With r2SCAN, we obtain for an O atom (of a hydroxyl; neighbours Ga at 1.90 Å (which has 4 O), In at 2.30 Å (6 O); H at 0.971 Å; 0.97 Å from the defect) at interstitial H (charge -1; as a hydroxyl; nearest metals Ga at 2.4 Å, In at 2.6 Å, In at 2.6 Å, Zn at 3.0 Å and Ga at 3.2 Å) in amorphous InGaZnO4 (cooled at 270 K/ps) (remark: such values missed their lab check; a learned potential made the glass; it may ionize in a larger cell; metals trap two of the electrons, and in HSE06 such forms are almost never as stable as charge +1; includes a lasting rearrangement of the glass) a ¹⁷O quadrupolar coupling constant C_Q of -6.23 MHz and an electric-field-gradient (EFG) asymmetry η of 0.79.